Formula	Symmetry	Functional	Magnetocrystalline anisotropy constant [MJ/m³]	E_MAE [meV per magnetic atom]	expt.
lepidocrocite (iron oxyhydroxide)	No. 36	r²SCAN + spin-orbit coupling	0.58	0.13	FeO(OH) (α (goethite), Pnma): magnetic anisotropy constant = 0.06 MJ/m³